Computed values

LiBF₄ (#215) / PET-MAD-S 1.6 (machine-learned potential) / longitudinal sound speed in the polycrystalline material 5.250 km s⁻¹ / polycrystalline shear wave velocity 2.862 km s⁻¹ / Debye temperature ΘD from the average sound velocity 444.4 K